An O atom (bonded to 2 In and 1 Ga; 3.18 Å from the defect) at interstitial H (charge -1; as a hydroxyl; nearest metals Ga at 2.6 Å, Ga at 2.7 Å, In at 2.7 Å, In at 2.8 Å and In at 3.2 Å) in amorphous In-Ga-Zn-O (In:Ga:Zn = 3:1:1) was studied in HSE06 on r2SCAN geometries (remark: such values missed their lab check; a learned potential made the glass; metals trap two of the electrons, and in HSE06 such forms are almost never as stable as charge +1), where its ¹⁷O quadrupolar coupling constant C_Q equals 5.67 MHz.

O interstitial at the C core of the vacancy-type Frank partial in hexagonal carborundum (SiC) (P63mc, no. 186) (4H polytype, b = 1/4[0001], ξ along ⟨11-20⟩, faulted (0001) plane, lowest-energy core among those searched, 12.3 Å line length per defect) was studied in DFT-r2SCAN (remark: this method missed its lab check in Si; the clean core has a lower form, which was corrected for), where its dislocation binding energy with the Fermi level at the middle of the band gap, positive if attractive, defect charge 0 in the bulk and +1 at the dislocation core equals 4.24 eV and its binding energy to the dislocation in charge state 0 (positive = attractive) equals 4.27 eV.

tetragonal (P42/nmc) Hf0.5Zr0.5O2 with Y on 12.5% of the cation sites and compensating vacancies on 3.12% of the O sites (clamped to the polar phase's (111) plane at 0% biaxial strain, in its own lowest orientation, one quasi-random Hf14Zr14Y4O62 cell) was studied in HSE06 on r2SCAN+rVV10 geometries (remark: the same calculation in r2SCAN+rVV10 missed its lab check; the tetragonal cell is distorted, and is tetragonal only on average), where its energy difference from the polar Pca2_1 film, E − E_film(Pca2_1) equals -15.8 meV per formula unit.

Within r2SCAN+rVV10, the band of the symmetric C-H stretch of CH3 bonded to C (one mode per cell) at the reacting site before the step O-H* + O-Ru(EtCp)* → (O)2Ru* + EtCpH (earlier: Ru(EtCp)(dmpd) binds at O-H and loses dmpd as Hdmpd; dmpd = 2,4-dimethylpentadienyl) on amorphous SiO2 with 4.1 OH per nm² (1.5 nm² cell) (remark: one small patch, and a learned potential made the glass) is found to have a mean length of the bonds involved in the stretch of 1.093 Å and a longitudinal Cartesian force constant between the bonded atoms of 29.8 eV/Å².